{"formula": "tetragonal Rb2CdSnTe4", "sg": "No. 121", "case": "neutral F interstitial, 32-atom supercell, elemental reference states", "xc": "r2SCAN+rVV10", "remark": "doubtful", "E_f [eV]": -1.9}
{"formula": "tetragonal UAuSb2", "sg": "No. 129", "case": "neutral U vacancy, calculated in a cell of 32 atoms", "xc": "PBEsol", "near-Fermi-level density of states (DOS, window half-width ≈ 0.4 eV) [states/eV per atom]": 1.529, "degree of spin polarisation around E_F [%]": 11.54, "total spin magnetic moment of the cell [μ_B]": 3.299, "maximum site-projected spin moment [μ_B]": 2.127}
{"formula": "Co5Ni2Ga", "sg": "Amm2", "case": "neutral Co-on-Ni antisite (site 1 of 2), 32-atom cell", "xc": "r2SCAN", "near-Fermi-level density of states (DOS, window half-width ≈ 0.4 eV) [states/eV per atom]": 0.792, "degree of spin polarisation around E_F [%]": -61.02, "total spin magnetic moment of the cell [μ_B]": 40.39, "maximum site-projected spin moment [μ_B]": 1.991}
{"formula": "WCo3", "case": "thin (100)-oriented layer, film thickness ca. 8 Å, {0001} surface in the underlying hexagonal setting", "xc": "LDA", "near-Fermi-level density of states (DOS, window half-width ≈ 0.2 eV) [states/eV per atom]": 1.189, "degree of spin polarisation around E_F [%]": -36.22, "maximum site-projected spin moment [μ_B]": 0.767}